Calculated properties

When In at the [1-10] Σ11 (113) symmetric tilt grain boundary in bcc Mo (substituting for Mo 3.1 Å from the boundary plane, one solute atom per 0.99 nm²) is calculated with DFT (r2SCAN) (remark: this method missed its lab check), the energy of the segregated solute minus that of the solute on a substitutional site in bulk Mo is -0.50 eV.